{"formula": "KNbSe4Sr", "sg": "P21/m", "xc": "r²SCAN+rVV10", "hole mass (along b) [m_e]": 0.44, "hole mass (at 6° from [10−1]) [m_e]": 2.0, "hole mass (at 8° from [101]) [m_e]": 6.7}
{"formula": "At2Cl2Cs2Pb", "sg": "I4/mmm", "xc": "r²SCAN+rVV10", "hole mass (in the ab plane) [m_e]": 0.58}
{"formula": "Br5RbTi", "sg": "Imm2", "xc": "r²SCAN+rVV10", "hole mass (along a) [m_e]": 1.4, "hole mass (along b) [m_e]": 2.5, "hole mass (along c) [m_e]": 6.5}
{"formula": "NaNpO6Ta", "sg": "P-31c", "xc": "r²SCAN", "hole mass (along c) [m_e]": 32}
{"formula": "double perovskite CoMnNd2O6", "xc": "r²SCAN+U", "hole mass (at 10° from the normal to the ab plane) [m_e]": 1.6, "hole mass (along b) [m_e]": 2.0, "hole mass (at 10° from a) [m_e]": 2.1}
{"formula": "AuS3Sb", "sg": "P21/c", "xc": "r²SCAN+rVV10", "hole mass (at 5° from the normal to the bc plane) [m_e]": 1.7, "hole mass (along b) [m_e]": 1.9, "hole mass (at 5° from c) [m_e]": 2.3}
{"formula": "AgF5Si", "sg": "C2/c", "xc": "r²SCAN", "hole mass (along c) [m_e]": 28}
{"formula": "BaAg2PbF8", "sg": "I-4", "xc": "r²SCAN", "hole mass (in the ab plane) [m_e]": 6.5, "hole mass (along c) [m_e]": 12}
{"formula": "Na2NpS6Sr3", "sg": "C2/m", "xc": "r²SCAN+rVV10", "hole mass (along c) [m_e]": 3.9, "hole mass (along b) [m_e]": 38, "hole mass (normal to the bc plane) [m_e]": 48}
{"formula": "Cl6InKNi", "sg": "P312", "xc": "r²SCAN+U+rVV10", "hole mass (in the ab plane) [m_e]": 5.2}
{"formula": "C14H14N4O6", "sg": "P-1", "xc": "r²SCAN+rVV10", "hole mass (at 5° from [1−10]) [m_e]": 6.8}
{"formula": "B2Rb2Se7", "sg": "C2/c", "xc": "r²SCAN+rVV10", "hole mass (at 6° from c) [m_e]": 1.3, "hole mass (along b) [m_e]": 2.1, "hole mass (at 6° from the normal to the bc plane) [m_e]": 12}
{"formula": "Na3ScCr2S6", "sg": "C2/m", "xc": "r²SCAN", "hole mass (along b) [m_e]": 4.6, "hole mass (along a) [m_e]": 4.7}
{"formula": "As2Br6Cl3Cs3", "sg": "P-3m1", "xc": "r²SCAN+rVV10", "hole mass (in the ab plane) [m_e]": 2.5, "hole mass (along c) [m_e]": 0.49}
{"formula": "Rb4Nd3SmSe8", "sg": "R-3m", "xc": "r²SCAN+rVV10", "hole mass (in the ab plane) [m_e]": 0.54, "hole mass (along c) [m_e]": 3.1}
{"formula": "Li2O2PrSe2Tb", "sg": "P4mm", "xc": "r²SCAN", "hole mass (in the ab plane) [m_e]": 0.63, "hole mass (along c) [m_e]": 1.6}